Calculations on ordered Ba0.5Sr0.5CaSb (I4mm, tetragonal) with vdW-DF2 yield an average volume per atom of 38.2 Å³/atom.
Calculations on NiRh3Mg4 (R-3m, rhombohedral) with BEEF-vdW yield an average volume per atom of 15.2 Å³/atom.